{"compound": "YAlF6", "space_group": "Fm-3m", "system": "biaxial ε_∥ = +1.5%, (001) plane", "method": "GGA-PBEsol", "lowest optical-branch frequency at the BZ center (negative for an imaginary mode) [cm^-1]": 53.25, "average ε_∞": 1.962, "orientationally averaged refractive index in the long-wavelength limit": 1.401, "Δn (n_e − n_o)": -0.003}
{"compound": "Pt2AuIn", "space_group": "P4/mmm", "method": "HSE", "lowest optical-branch frequency at the BZ center (negative for an imaginary mode) [cm^-1]": 89.35}
{"compound": "YPdAs", "space_group": "P63mc", "method": "r²SCAN", "lowest optical-branch frequency at the BZ center (negative for an imaginary mode) [cm^-1]": 69.95}
{"compound": "Ti2B", "space_group": "R-3m", "method": "SOGGA", "lowest optical-branch frequency at the BZ center (negative for an imaginary mode) [cm^-1]": 261.3}